formula & symmetry & case & method & remark & surface energy per unit area [J m-2] \\
\hline
tetragonal Hg$_{4}$Pt$_{3}$Pd & #123 & (301) surface & DFT-PBEsol & - & 1.1 \\
tetragonal Ba$_{4}$Sb$_{2}$Te & #122 & (213) surface & DFT-r2SCAN & - & 0.5 \\
orthorhombic CuY$_{2}$KS$_{4}$ & #63 & (001) surface & DFT-r2SCAN & - & 0.6 \\
cubic Sc$_{4}$C$_{3}$ & #220 & (332) surface & r2SCAN+rVV10 & may be polar & 2.3 \\
wulfenite (lead(II) molybdate) & #88 & (123) surface & DFT-r2SCAN & - & 0.3 \\
tetragonal AlGa$_{2}$Ta & #139 & (110) surface & DFT-r2SCAN & - & 1.5 \\
orthorhombic AgCO$_{3}$ & #63 & (110) surface & DFT-r2SCAN & - & 0.1 \\
orthorhombic SnMgP$_{2}$ & #33 & (100) surface & DFT-r2SCAN & - & 0.7 \\
monoclinic SnHgAg$_{2}$Te$_{2}$Se$_{2}$ & #5 & (20-1) surface & r2SCAN+rVV10 & perhaps lowered by a distortion & 0.4 \\
YSc2O4 & Cmcm & (131) surface & DFT-r2SCAN & - & 1.3 \\
tetragonal TlReTi$_{2}$ & #129 & (001) surface & r2SCAN+rVV10 & - & 0.5 \\
tetragonal IrRuY$_{2}$ & #123 & (110) surface & DFT-r2SCAN & - & 1.7 \\
G-phase Pd$_{16}$Zr$_{6}$Si$_{7}$ & - & (100) surface & DFT-r2SCAN & - & 1.9 \\
monoclinic Nb$_{3}$BiAgNa$_{11}$O$_{16}$ & #8 & (10-1) surface & DFT-r2SCAN & may be polar & 0.9 \\
CoTiTaO6 & P42nm & (110) surface, no spin & r2SCAN+U & - & 1.1 \\
orthorhombic AIS & - & (210) surface & r2SCAN+rVV10 & perhaps lowered by a distortion & 0.6 \\